Computed values

crystal & symmetry & system & functional & remark & result \\
\hline
NiV & Pnma & Au substitutional on Ni (11-fold site), on 1 of 16 sublattice sites & r2SCAN+rVV10 & - & substitution energy E_sub 0.89 eV \\
WNbTe₄ & P3̄m1 & neutral missing Te atom (site 4 of 4), 48-atom cell, chemical potentials of the pure elements & mBEEF & doubtful: it includes the strain energy of another functional's geometry & formation energy 1.39 eV \\
Pt4S2Se3Te3 & - & sheet & rev-vdW-DF2 & doubtful & valence band maximum below the vacuum level 4.21 eV \\
Y3VO6 & R-3 & - & PBEsol+U & - & maximum site-projected spin moment 1.871 μ_B \\
ZnPt₃Ca₂ & R3̄m & - & r2SCAN & - & DOS within ~0.4 eV of EF 0.341 states/eV per atom \\
Cs3AgF4 & Immm & (100) surface, 6.0 Å film & HSE06 & - & valence band maximum below the vacuum level 4.06 eV \\
Zr2TiMo3N6 & P312 & neutral Ti-on-Mo antisite (site 1 of 3), 36-atom cell & r2SCAN+D3(BJ) & - & DOS within ~0.4 eV of EF 0.322 states/eV per atom \\
Ir₃Ru₂NiBa₃Sb₆ & F222 & - & HSE06 & - & DOS within ~0.4 eV of EF 0.458 states/eV per atom \\
tavorite CoLiSO₄F & - & Fe substitutional on Co (site 1 of 2), on 1 of 4 sublattice sites & PBEsol+DMFT & - & max. long-lived d moment (PM state) 3.879 μ_B; largest instantaneous d-electron local moment 3.894 μ_B \\
Co₃Fe₄Mn & R3̄m & Cr substitutional on Mn, on 1 of 4 sublattice sites & r2SCAN+rVV10 & - & DOS within ~0.4 eV of EF 0.448 states/eV per atom; electron spin polarization in an energy window around EF -4.57 %; total spin moment per cell 73.16 μ_B; maximum site-projected spin moment 3.273 μ_B \\
rocksalt CdS & Fm3̄m & vanadium substitutional on Cd, 3.7% V-doped & PBEsol+DMFT & - & max. long-lived d moment (PM state) 3.087 μ_B; largest instantaneous d-electron local moment 3.223 μ_B \\
AcCdAsO & P4/nmm & - & PBEsol & - & average volume per atom 21.3 Å³ per atom \\